DFT results

[HSE06] Na2HSI (#11): lattice constant a = 7.182 Å, lattice constant b = 4.528 Å, lattice constant c = 7.878 Å
[SOGGA11] ordered Fe4NiIn0.5Ga1.5 (#6): density of states within about 0.4 eV of the Fermi level = 0.651 states/eV per atom, spin polarisation near the Fermi level = 5.83 %, largest spin moment on one atom = 2.195 μB
[HSEsol] IrPt11Pd8Si10 (#5): density of states within about 0.4 eV of the Fermi level = 0.293 states/eV per atom
[PBEsol] RbSnInCl6 (#149) (remark: doubtful): hole mass (harmonic mean over directions) = 6.649 m_e
[AM05] Pt2Si (I4/mmm), Zn substituting for Pt, 1 in 16 (remark: doubtful: it includes the strain energy of another functional's geometry): substitution energy = 1.58 eV
[PBEsol] Au13Ag3 (#38), neutral silver-on-gold antisite defect (AgAu) (site 7 of 7), 32-atom host supercell, Au-rich regime: formation energy = 0.07 eV
[HSE06] Nb4GeC2Sb (P-6m2), (11-20) surface, 6.5 Å film (remark: doubtful): density of states within about 0.2 eV of the Fermi level = 0.401 states/eV per atom
[PET-OMAD-S (machine-learned potential)] In2GaBSb4 (Pm): energy of mixing from InBSb2 and InGaSb2 in the P3m1 structure = 4.824 meV/atom
[r2SCAN] BSi2P (#122): lattice constant a = 4.967 Å, lattice constant c = 9.860 Å
[BEEF-vdW] VRh (P4/mmm), (110) surface, 9.5 Å film (remark: doubtful: it includes the strain energy of another functional's geometry): surface energy = 2.51 J/m²
[LDA] Zr3N2 (#160): calculated band gap = 0.00 eV
[HSE06] La4Ge3 (#220), neutral lanthanum-site vacancy (VLa), calculated in a cell of 28 atoms (remark: doubtful): density of states within about 0.4 eV of the Fermi level = 0.517 states/eV per atom